| compound | system | method | remark | shortest Ti-Si bond distance [angstrom] | largest bond length d(Ti–Si) [angstrom] | Ti(surface)-Cl(adsorbate) bond distance [angstrom] |
|---|---|---|---|---|---|---|
| clean C54-TiSi2(001) | surface Ti atom (bonded to 8 Si, and to Cl of the adsorbate; 0.1 Å above the adsorbate-free surface's top heavy atom; one of 3 alike) beside reacted GaCl3 (split into Ga (on Si) and 3 × Cl (on Ti)), surface coverage 0.64 nm⁻² | r2SCAN+rVV10 | the thin slab distorts; the surface is metastable, as it has a lower form; other products may be lower | 2.61 | 2.96 | 2.32 |